Calculated properties

(111)-oriented Si slab terminated with one Cl per top atom and then given 5.2 F-for-Cl substitutions per nm², recoil ejection of SiF from the surface, 7.684 eV center-of-mass recoil of SiF along the outward normal, with its Si atom 2.06 Å below the highest atom and 3 Si-Si bonds to the substrate, cell area 1.15 nm², T = 0 K, one trajectory / r²SCAN molecular dynamics / peak force opposing SiF ejection 4.58 eV/Å / increase in SiF height at maximum force F_max 1.03 Å / SiF exit angle relative to the normal as it clears the surface 1 degrees / lateral kinetic energy of SiF as it clears the surface 0.00 eV / internal kinetic energy E_kin,int of SiF on clearing the surface 0.00 eV / instantaneous kinetic energy of the substrate atoms as the SiF breaks clear 0.68 eV